* Cl diffusion along the coincidence interface of W(001) with TiN(001), coincidence-site match of 8:9 surface cells, θ = 45°, TiN strain -0.2%, -0.2%: RPBE (remark: the same calculation in r2SCAN missed its lab check; an idealized interface) energy of the substitutional Cl above the most stable state of Cl there 0.08 eV, energy of the pair of substitutional Cl and a vacancy on W sites above the most stable state of Cl there 0.00 eV, energy of the Cl interstitial or interstitialcy above the most stable state of Cl there 0.08 eV
* bare TiN film surface, (100) orientation, reaction CoCp(CO)2 → Co(C5H5)(CO)* + CO* (dissociative adsorption), 1.16 nm² supercell: transition-state theory on rev-vdW-DF2//r²SCAN+rVV10 (remark: r2SCAN+rVV10 missed its lab check on barriers; its electronic state is in doubt) log10 of the rate constant of crossing the barrier in s⁻¹ (from the adsorbed state, 100 °C) 10.0, log10 of the rate constant of crossing the barrier in s⁻¹ (from the adsorbed state, 200 °C) 10.8, log10 of the rate constant of crossing the barrier in s⁻¹ (from the adsorbed state, 300 °C) 11.2, log10 of the rate constant of crossing the barrier in s⁻¹ (from the adsorbed state, 400 °C) 11.6
* one extra Ir atom in a BPSG network with three B and two P to every 14 Si, total charge +3, EF halfway between the band edges, sample mean over cells with the metal at each cell's lowest-energy site: DD-PBE0 on r²SCAN geometries (remark: not checked against measurements; the glass is a bond-switching model) solution energy (against a free Ir atom) 2.22 eV
* elementary step Al(Me-amd)(CH3)2* → Al(CH3)2* + Me-amd* on the Al-terminated NiAl(100) surface, Me-amd: N,N'-dimethylacetamidinate: r²SCAN+rVV10//rev-vdW-DF2 (remark: this method puts whole depositions too far uphill) reaction energy (each species adsorbed separately) 0.18 eV
* CH on Si-terminated tetragonal WSi2(112) at an initial Si adatom coverage of 14.5 × 10¹⁴ cm⁻², supercell area of 1.24 nm²: rev-vdW-DF2 (remark: this method missed its lab check on clean surfaces; the search may have missed a lower arrangement of the layer) formation energy (against CH4(g) and H2(g)) 0.45 eV
* C vacancy with added 4 H near the interface of nitrided SiO2 on the polar faces of 4H-SiC, interface 1 of nitrided SiO2 on Si-face 4H-SiC (0001), 3.8 Å into the 4H-SiC: r2SCAN (remark: one site in one model; a metastable level in HSE06; the same calculation in HSE06 missed its lab check) transition level above valence band of 4H-SiC (+2/+1) 1.06 eV
* the reaction Ru(chd)(CO)3* → Ru(cyclo[CH2CHCHCHCHCH])(CO)3* + H* on Al-terminated RuAl(100) precovered with 1.2 chd per nm², 1.61 nm² cell, chd: 1,3-cyclohexadiene: harmonic transition-state theory on RPBE//rev-vdW-DF2 (remark: any barrier to entering the layer is left out; may be too fast, as any rise to the separated fragments isn't counted) log10 of the reaction probability per collision from the gas (300 °C, if the layer doesn't block it) -20.8
* hydroxylated α-Al2O3(0001) surface with 15.3 bridging OH groups per nm², band of the bend of OH bonded to two Al (the 2nd highest in wavenumber of 3 such; 2 modes per cell) at the reacting site before the step O-H* + SiPh(OMe)3 → O-SiPh(OMe)2* + MeOH, 1.4 nm² surface cell: rev-vdW-DF2 (remark: such values missed their lab check in r2SCAN+rVV10; less sure, as it couples to atoms that were held) harmonic wavenumber (intensity-weighted mean) 791 cm-1
* cubic Y2O3 [Ia-3], Bi on Y's site, on the Y site with 6 O neighbours at a mean 2.28 Å, net spin 0 μB at charge +2 and 1 μB at charge +1: r²SCAN + one-dimensional multiphonon theory with HSE06 coupling (remark: one charge is never the lowest (negative U); the host also self-traps holes; such values missed their lab check badly, and real capture can be far faster) direct multiphonon capture cross-section at 300 K (hole capture at charge +1) 5.2e-20 cm²
* gas-phase reaction Hf(N(CH3)2)3Cp + HOSiH2OSiH2OH → Hf(OSiH2OSiH2OH)(N(CH3)2)2Cp + HN(CH3)2, path: direct proton transfer from the second OH; second reactant: a molecular model of a pair of neighbouring silanols; surface modeled: silica: transition-state theory with Eckart tunneling on r²SCAN-D4//ωB97X-D3(BJ) (remark: not checked against measurements; overstated, as the saddle lies below the reactants) log10 of the rate constant in cm³ molecule⁻¹ s⁻¹ (100 °C, high-pressure limit) -11.4, log10 of the rate constant in cm³ molecule⁻¹ s⁻¹ (200 °C, high-pressure limit) -12.9, log10 of the rate constant in cm³ molecule⁻¹ s⁻¹ (300 °C, high-pressure limit) -13.8, log10 of the rate constant in cm³ molecule⁻¹ s⁻¹ (400 °C, high-pressure limit) -14.5
* tungsten substituting for gallium together with added fluorine near the amorphous HfO2/amorphous InGaZnO4 interface, at a depth of 6.1 Å in amorphous InGaZnO4 from interface 1: r2SCAN (remark: one site in one model; includes a wider rearrangement of the stack; an unsure charge correction; not checked against measurements) passivation reaction energy (negative if exothermic) exchanging atoms with F2 molecules (Fermi level at mid-gap of amorphous InGaZnO4) -1.72 eV, passivation reaction energy (negative if exothermic) from HF, releasing 1/2 H2 (Fermi level at mid-gap of amorphous InGaZnO4) 1.10 eV
* clean (101) face of TiO2 in the anatase structure, F atom (bonded to C; one of 5 alike) of intact adsorbed hexafluoroacetylacetone (enol), adsorbed at an areal density of 0.86/nm²: r²SCAN ΔSCF on r²SCAN+rVV10 geometries (remark: not checked against measurements; at best metastable, as a reacted form is lower) core-level F 1s binding-energy shift (relative to F bonded to C in gaseous Hhfac, a mean over 5 such atoms) -0.84 eV, initial-state part of the F 1s shift (relative to F bonded to C in gaseous Hhfac, a mean over 5 such atoms) 0.17 eV, final-state (screening) part of the F 1s shift (relative to F bonded to C in gaseous Hhfac, a mean over 5 such atoms) -1.01 eV